1. L12 Pd<sub>3</sub>Sc (Pm-3m, #221): LDA bulk modulus 189 GPa
2. IrCu (P63/mmc): SevenNet-l3i5 (machine-learned potential) bulk modulus 237 GPa
3. MnZr<sub>3</sub> (P4/mmm, #123): PET-OMat-S (machine-learned potential) bulk modulus 101 GPa
4. AuNaO (Cmme, #67): PBEsol bulk modulus 47 GPa
5. KLaO<sub>6</sub>Zr<sub>2</sub> (Pmm2, #25): SevenNet-l3i5 (machine-learned potential) bulk modulus 132 GPa
6. InTl3C3 (P-6m2): PET-MAD-S 1.6 (machine-learned potential) bulk modulus 68 GPa
7. 4H-Ag (P63/mmc), started as P63/mmc: r2SCAN bulk modulus 104 GPa [experiment: Ag (fcc, Fm-3m): bulk modulus 100 GPa]
8. InN<sub>3</sub>Sc<sub>2</sub> (I4/mmm, #139): PBE bulk modulus 183 GPa